DFT results

Hg1 S5 Sn4 [R-3m]; MACE-MPA-0 (machine-learned potential); elastic stiffness coefficient c11: 44.39 GPa; elastic stiffness coefficient c12: 84.67 GPa; elastic stiffness coefficient c13: 51.81 GPa; elastic stiffness coefficient c33: 74.49 GPa; elastic stiffness coefficient c44: -65.91 GPa
Br6 K2 Si1 [I4/m]; DFT-r2SCAN; spectral reflectance at 589 nm: 10.71 %; index of refraction n for 589 nm light: 1.973; extinction coefficient at 589 nm: 0.001; index of refraction n for 193 nm light: 2.767; extinction coefficient at 193 nm: 0.429
Cu3 Pt2 Rh2 [C2/m]; vdW-DF (remark: doubtful: it includes the strain energy of another functional's geometry); formation enthalpy: 0.02 eV per atom
α-tungsten(VI) chloride, under 4.5 GPa; r2SCAN+rVV10 (remark: doubtful); electron band mass: 0.98 m_e
Al6 Sc1 Y2 Zn6 [Fmmm], +1.2% axial strain in the [001] direction; DFT-HSE06; theoretical band-gap energy: 0.00 eV
As1 Sc1 Te1 [P4/nmm]; SCAN+rVV10; theoretical band-gap energy: 0.00 eV
Al3NAs2 [P-3m1]; HSEsol; electronic density of states near the Fermi level (within about 0.2 eV): 0.200 states/eV per atom
Co1 Mn3 Ni4 [P4/mmm]; WC; net spin moment: 1.04 μB per atom